compound & symmetry & case & theory & remark & on-site force constant of Ce (softest direction) [eV/Å²] & on-site force constant of Ce (intermediate direction) [eV/Å²] & on-site force constant of Ce (stiffest direction) [eV/Å²] \\
\hline
ZnInGaO4 & R3m & substitutional cerium on the zinc site, ordered model, charge +2 & DFT (PBEsol) & its small supercell probably lowers the symmetry & 17.7 & 17.9 & 23.6 \\